Computed values

With r²SCAN+rVV10, we obtain for BaIn2SnBi2 [Pmc2_1] a barycentre of the filled part of the Sn 5s band referenced to the Fermi energy of -6.99 eV, a Sn 5p orbital occupancy per atom of 2.6, a barycentre of the filled part of the Sn 5p band referenced to the Fermi energy of -2.71 eV, a Bi 6s orbital occupancy per atom of 1.8, a barycentre of the filled part of the Bi 6s band referenced to the Fermi energy of -10.99 eV and a Bi 6p orbital occupancy per atom of 3.5.